DFT results

an As dangling bond (backed by one As, one Ga and one In) near the interface of Al2O3 on As-terminated In0.5Ga0.5As(001), 0.9 Å into the In0.5Ga0.5As from interface 1, the upper As-terminated (001) face of In0.5Ga0.5As against Al2O3 / r2SCAN (remark: one site in one model; one charge is only metastable; the carrier is trapped on other atoms nearby; the same calculation in HSE06 failed its lab check on Si and SiC) / (0/-1) charge transition level above the VBM of In0.5Ga0.5As: -0.07 eV